compound	symmetry	case	theory	remark	activation energy of diffusion with equilibrium vacancies (Mo-rich) [eV]	activation energy of diffusion with equilibrium vacancies (Al-rich) [eV]
AlMo3	Pm-3n, cubic	osmium diffusing by the vacancy mechanism, at a Mo lattice site with a paired Mo vacancy, rich limits bounded by the pure elements or by spontaneously forming vacancies, no competing compounds included	DFT-r2SCAN	this method missed its lab check; an upper bound; diffusion in real samples may be far faster	6.52	6.18